Calculated properties

Formula, Symmetry, Case, Functional, Remark, Result
indium gallium zinc oxide (ZnInGaO4), R3m, "gallium-site hafnium (Hf_Ga), ordered model, charge +1, no free-carrier scattering, 1e20 defects/cm³", PBEsol (partly with r²SCAN force constants) + T-matrix and Boltzmann transport, "the same calculation in r2SCAN missed its lab check on dopants that give free carriers; the defect's scattering is probably a little low; the real, disordered material conducts heat much less well", mode-averaged phonon-defect scattering rate at ν = 1.5 THz 3.1 ns⁻¹; mode-averaged phonon-defect scattering rate at ν = 3 THz 51 ns⁻¹
β-gallium oxide, C2/m, "gallium-site lead (Pb_Ga), octahedral Ga site, charge +1, no free-carrier scattering, 1e20 defects/cm³", PBEsol (partly with r²SCAN force constants) + T-matrix and Boltzmann transport, the same calculation in r2SCAN missed its lab check on dopants that give free carriers; the defect's scattering is probably a little low; the longest shear waves are probably too slow, mode-averaged phonon-defect scattering rate at ν = 1 THz 0.80 ns⁻¹